DFT results

crystal & method & remark & energy barrier measured from the isolated adsorbed reactants [eV] \\
\hline
elementary step CH$_3$CO* + O* → CH$_2$CO* + OH* on Ru(10-15) & rev-vdW-DF2 & this method missed its lab check & 1.11 \\
elementary step NH$_3$* + F* → NH$_2$* + HF* on Mo(111) & r²SCAN+rVV10//rev-vdW-DF2 & the same calculation in rev-vdW-DF2 missed its lab check; a lower minimum lies just before the saddle & 0.87 \\
the reaction cyclo[CCHCH(O)CHCH]* + O* → cyclo[CCCH(O)CHCH]* + OH* on Ir(211) & r²SCAN+rVV10//rev-vdW-DF2 & the same calculation in rev-vdW-DF2 missed its lab check & 1.47 \\
the reaction cyclo[CH2CH2CHCHCH2CHCHCH]* + O* → cyclo[CCH2CH2CHCHCH2CHCH]* + OH* on Rh(211) & optB88-vdW//rev-vdW-DF2 & the same calculation in rev-vdW-DF2 missed its lab check & 1.27 \\